DFT results

AgP2VSe6 (C2, monoclinic); GGA-PBE; calculated bandgap: 0.00 eV
SrZrO3 (strontium zirconium oxide) (Imma, orthorhombic); GGA-PBEsol; calculated bandgap: 3.50 eV
Pb3Sn2SSe4 (11-20) surface (R3m, rhombohedral), 8.5 Å thick film; HSE; EA: 3.29 eV
In2GaAl2N5 (R3m, rhombohedral), O_{N} (next to 3 Ga and 1 In), 1 out of 15; MACE-MPA-0 (machine-learned potential); ΔE_sub: -2.31 eV
HfZr3Si4S4 (I4mm), Cl substituting for S (next to 5 Zr), 1 in 8; r²SCAN; ΔE_sub: 0.83 eV
NaBiS2 (sodium bismuth sulfide) (R-3m, rhombohedral), (11-20) facet, 16.3 Å thick film; r²SCAN; VBM depth below vacuum: 4.99 eV
InBi (indium bismuthide) (P4/nmm, tetragonal), (100) facet, 14.7 Å thick film; GGA-PBE (remark: doubtful: it includes the strain energy of another functional's geometry); surface energy: 0.40 J m⁻²
cubic titanium dihydride, N_{i}⁰, supercell of 48 atoms, under hydrogen-rich conditions; GGA-PBE (remark: doubtful: it includes the strain energy of another functional's geometry); formation energy: 0.53 eV
LaCu2Sn2 (100) surface (P4/nmm, tetragonal), 4.5 Å thick film; GGA-PBEsol; surface energy: 1.03 J m⁻²
TaNb2W3C5 (Cm, monoclinic); vdW-DF-cx; density of electronic states g(E) within roughly 0.4 eV on either side of the Fermi level: 0.393 states/eV per atom
Al3NAs2 (100) surface (I-4m2, tetragonal), 9.4 Å thick film; revTPSS; VBM depth below vacuum: 4.74 eV
NaAu2 (Fd-3m, cubic), Cd_{Na}, 1 out of 8; GGA-PBE; unit-cell edge length a: 7.925 Å; mean dopant–neighbour distance over the 16 closest atoms: 3.315 Å; change in average atomic volume: -0.591 %
La4HfTi3O14 (R-3m, rhombohedral); HSEsol (remark: doubtful: it includes the strain energy of another functional's geometry); La2Ti2O7–La2Hf2O7 mixing energy (Fd-3m endmembers as reference): 2.135 meV atom⁻¹
AgSbS2 (silver antimony sulfide) (C2/c, monoclinic); GGA-PBEsol; average distance between Ag and its 6 nearest neighbours: 2.753 Å
AlN (aluminum nitride), (10-10) facet, 8.1 Å thick film; TPSS (remark: doubtful: it includes the strain energy of another functional's geometry); surface energy: 2.25 J m⁻²
SrCdZnAs2 (11-20) surface (P3m1, trigonal), 8.6 Å thick film; GGA-PBEsol; surface energy: 0.63 J m⁻²